At the HSE06+D3(BJ) level, ScSiTe3 (space group P-31m) (remark: without LO-TO splitting) shows a top zone-centre optical mode of 540 1/cm.

At the GFN1-xTB (tight binding) level, hcp Ru (space group P63/mmc) (-3% uniaxial strain along [11-20]) (remark: without LO-TO splitting) shows a top zone-centre optical mode of 195 1/cm.